First-principles data

* cubic intermetallic Pd$_{3}$In (Pm-3m), r2SCAN structure: PBEsol product ρλ of resistivity and mean free path (constant mean free path) 9.72 ×10⁻¹⁶ Ω m²
* baddeleyite-type HfO$_{2}$, substitutional Ir on the Hf site, net spin 1 μB at charge 0 and 0 μB at charge -1: DD-r2SCAN (remark: such values missed their lab check) emission width at 0 K (electron capture at charge 0) 0.52 eV
* the reaction 1/3 Ru3(CO)12(g) + 2 O2(g) → Ru(s) + 4 CO2(g): rev-vdW-DF2 (remark: this method missed its lab check, putting depositions too far uphill) electronic reaction energy -9.58 eV, reaction free energy with each gas at 1 bar (200 °C) -10.32 eV, reaction free energy with each gas at 1 bar (300 °C) -10.49 eV, reaction free energy with each gas at 1 bar (400 °C) -10.65 eV
* free pair of neutral copper and antimony atoms, lowest electronic state found, relative to the separate atoms: scalar-relativistic PBE0 (remark: not checked against measurements) interaction energy (1.3 Å apart) 39.37 eV, interaction energy (1.4 Å apart) 24.51 eV, interaction energy (1.5 Å apart) 14.99 eV, interaction energy (1.6 Å apart) 8.806 eV, interaction energy (1.8 Å apart) 2.129 eV, interaction energy (2 Å apart) -0.656 eV
* amorphous indium gallium zinc oxide with an atomic ratio of In:Ga:Zn = 2:2:1, Zn atom (bonded to 4 O; 3.65 Å from the defect) at interstitial H (charge -1; as H on metal; nearest metals Zn at 1.6 Å, In at 2.1 Å, Ga at 2.7 Å, In at 2.8 Å and In at 3.3 Å): r²SCAN (remark: such values missed their lab check; a learned potential made the glass; usually not the lowest form at this charge; includes a lasting rearrangement of the glass) quadrupole coupling C_Q of ⁶⁷Zn -16.0 MHz, field-gradient asymmetry η 0.36
* gas-phase reaction W(NMe2)6 + NH3 → W(NH2)(NMe2)5 + HNMe2: PBE0-D3(BJ) magnitude of the transition state's imaginary frequency 777 cm-1, N-H distance in the transition state (breaking bond) 1.175 Å, W-N distance in the transition state (breaking bond) 2.431 Å, N-H distance in the transition state (forming bond) 1.315 Å, W-N distance in the transition state (forming bond) 2.298 Å
* β-ZrF4(100) with one added ZrF4 unit, ligand transfer F* + SiCl2(CH3)2 → Cl* + SiFCl(CH3)2, which hands Cl to the added Zr atom (originally bonded to 6 F), 1.54 nm² cell: r2SCAN+rVV10 length of the new Cl-Zr bond in the product 2.34 Å
* bare C54 TiSi$_{2}$(001) surface, reaction MoCl5 → MoCl4* + Cl* at a full inhibitor layer of acetylacetone (enol) (bound by Hacac → C5H7O2* + H*; 2.6 per nm²), 1.57 nm² cell: rev-vdW-DF2//r2SCAN+rVV10 (remark: not checked against measurements; an unconfirmed saddle; its electronic state is in doubt; the adsorbed precursor is ionized, so this holds only at about one per cell; the inhibitors move aside, over an unknown barrier; the slab has a lower form) activation barrier (from the adsorbed state) -0.10 eV
* gas-phase dissociative ionization e⁻ + EtNH2 → CH2NH2⁺ + CH3 + 2 e⁻, parent molecule: ethylamine: B2GP-PLYP-D3(BJ)//ωB97X-D3(BJ) (remark: this method's mean absolute error is over its lab check's limit) thermochemical threshold energy at 0 K 9.62 eV
* gas-phase reaction Ru(EtCp)(dmpd) → Ru(EtCp) + dmpd, dmpd: 2,4-dimethylpentadienyl: optB88-vdW//PBE0-D3(BJ) (remark: not checked against measurements) reaction enthalpy at 298 K 495.2 kJ/mol
* amorphous SiO$_{2}$ (4.1 OH/nm²), etch step (*O)SiF3 + HF(g) → *OH + SiF4(g) (HF breaking the last Si-O back bond; once the site has reacted with 2 HF), at a site where one Si atom starts bonded to F at 1.57, F at 1.57, F at 1.57, O at 1.59 Å, 1.45 nm² cell: HSE06-D3(BJ)//r2SCAN+rVV10 (remark: not checked against measurements; one patch of a glass that a learned potential made; one site of one small amorphous model; the surface is metastable, as it has a lower form) adsorption energy before reaction (negative if bound) -0.73 eV, reaction energy (from the separated reactants to the separated products) 0.12 eV, reaction energy (from the separated reactants to the separated products, at the best site found) -0.02 eV, reaction energy (from the separated reactants to the adsorbed products, before desorption) -0.21 eV
* Ti(C$_{2}$H$_{5}$)(CH$_{3}$)Cl$_{2}$ on Al-terminated Al$_{3}$Ti(110): rev-vdW-DF2 (remark: this method missed its lab check) formation energy (against Ti(s), CH4(g), HCl(g) and H2(g)) -2.45 eV
* Ni5Al3 (Cmmm), r2SCAN structure, axes c < a < b: LAK + Boltzmann transport with a constant mean free path (remark: the same calculation in r2SCAN missed its lab check) apparent carrier density from the size of the mean Hall coefficient at 295 K 2.11 ×10²² cm⁻³, Hall mobility at 295 K per nm of mean free path 2.32 cm²/(V s)
* amorphous indium gallium zinc oxide with an atomic ratio of In:Ga:Zn = 4:2:3, O atom (neighbours In at 2.12 Å (which has 6 O), In at 2.14 Å (5 O), In at 2.20 Å (6 O), Zn at 2.26 Å (5 O)), defect-free, quenched sample 4, 1 eV broadening, energy scale calibrated to ZnO's measured peak: r2SCAN with a full core hole (remark: such values missed their lab check; a learned potential made the glass) onset of the O K-edge absorption (where the cross-section reaches 0.25 Mb) 531.52 eV, centroid of the O K-edge absorption (over 528 to 548 eV) 538.16 eV, peak energy of the O K-edge absorption (1st of 2 peaks) 533.5 eV, peak energy of the O K-edge absorption (2nd of 2 peaks) 538.8 eV
* gas-phase oxidative addition Ir(acac)(cod) + HCl → IrH(acac)(cod)Cl, acac: acetylacetonate, cod: 1,5-cyclooctadiene: ωB97X-D3(BJ) Hirshfeld charge on the Ir in the product 0.30 e
* amorphous In2O3, In atom (neighbours O at 2.09, 2.14, 2.15 and 2.23 Å; nearest metal In at 3.17 Å; 1.87 Å from the defect) with the most spin in its sphere at an O vacancy (charge +1; the missing O was bonded to 3 In; nearest metals In at 1.9 Å, In at 2.0 Å, In at 2.9 Å, In at 3.6 Å and In at 3.7 Å): r²SCAN (remark: not checked against measurements; a learned potential made the glass; it may ionize in a larger cell; this method's Ga and In couplings were 30 to 70% too small in two measured radicals; the isotropic part lacks core polarization; this form is never the stable one in HSE06) isotropic ¹¹⁵In hyperfine coupling 2247 MHz, principal ¹¹⁵In hyperfine value (smallest in size) 2195 MHz, principal ¹¹⁵In hyperfine value (middle in size) 2196 MHz, principal ¹¹⁵In hyperfine value (largest in size) 2349 MHz